Calculated properties

We ran r2SCAN meta-GGA on Tb2Ni3Si5 (Ibam) and found that its cell volume per atom is 14.9 Å^3/atom.

When ZrTi3N (Pm-3m) is calculated with r2SCAN meta-GGA, the width of the photon-energy interval showing hyperbolic behaviour is 0.00 eV, the C* value in CIELAB colour space is 4, the CIE 1976 lightness (L*) is 78, the a* is 1, the CIELAB yellow-blue coordinate b* is -3 and the minimum ħω_p over polarizations is 4.08 eV.

We ran r2SCAN+rVV10 on LaBiSe3 (Cmcm) and found that its r2SCAN Boltzmann-transport lattice thermal conductivity κ$_{l}$ along the best-conducting direction at 300 K is 1.57 W/mK.

We ran r2SCAN meta-GGA on Cu$_{2}$HgGeTe$_{4}$ (I$\bar{4}$, #82) and found that its luminous transmittance in daylight (200 nm film) is 0.00 %, its plasmonic quality factor −ε$_{1}$/ε$_{2}$ at 555 nm is 0.00, its reflectance R at λ = 555 nm is 39 % and its polarization contrast in reflectance at 555 nm is 1 points.